Formula, Space group, Functional, Remark, ΔE_mix vs. R3 Zn₃In₂Se₆ and R3 Mg₃In₂Se₆ [meV per atom]
MgZn₂In₂Se₆, "P1, triclinic", hybrid DFT (HSE06), doubtful: it includes the strain energy of another functional's geometry, 1.513